## SiP2O7 in C2/c
DFT (r2SCAN) results
strongest Raman line above 50 cm⁻¹: 545 cm⁻¹
scattering efficiency of the strongest Raman line above 50 cm⁻¹: 36.5 10⁻⁹ per cm and steradian
scattering efficiency of all the Raman lines above 50 cm⁻¹, longitudinal ones aside: 131.4 10⁻⁹ per cm and steradian
share of the strongest Raman line in the spectrum's area: 28 %
highest vibration at Γ, without the longitudinal shift: 1295 cm⁻¹
expt.: SiP2O7 (cubic, Pa-3): highest zone-centre phonon = 1234 cm⁻¹ (polycrystal, Ag mode, Raman spectroscopy)